{"compound": "low-density amorphous InGaZnO4 (5.24 g/cm³)", "system": "O atom (neighbours Zn at 1.97 Å (which has 5 O), In at 2.06 Å (5 O), In at 2.06 Å (5 O)), quenched structure 2, no defects, broadening of 1 eV, energy axis shifted so the ZnO peak matches experiment", "method": "r2SCAN with a full core hole", "remark": "such values missed their lab check; a learned potential made the glass", "O K-edge XANES onset energy at σ = 0.25 Mb [eV]": 531.11, "O K-edge XAS centroid (528–548 eV) [eV]": 538.39, "oxygen K-edge absorption peak energy (1st of 5 peaks) [eV]": 533.5, "energy of the 2nd of 5 peaks in the O K-edge XANES [eV]": 534.8, "O K-edge XAS peak energy E_peak (3rd of 5) [eV]": 536.8, "O K-edge XANES peak energy (peak 4 of 5) [eV]": 540.5}